{"formula": "VZnAl2", "sg": "I-4m2", "xc": "HISS", "density of states within about 0.2 eV of the Fermi level [states/eV per atom]": 0.269, "mean Fermi velocity [10⁵ m/s]": 6.799, "shear modulus (Hill average) [GPa]": 77.60, "Young's modulus (Hill average) [GPa]": 194.4, "elastic constant C11 [GPa]": 196.3, "elastic constant C12 [GPa]": 154.3}
{"formula": "Ti4TaCo3", "sg": "P4/mmm", "xc": "GGA-PBEsol", "density of states within about 0.2 eV of the Fermi level [states/eV per atom]": 1.015, "shear modulus (Hill average) [GPa]": 56.84, "Young's modulus (Hill average) [GPa]": 154.7, "elastic constant C11 [GPa]": 262.2, "elastic constant C12 [GPa]": 153.1, "elastic constant C13 [GPa]": 151.1}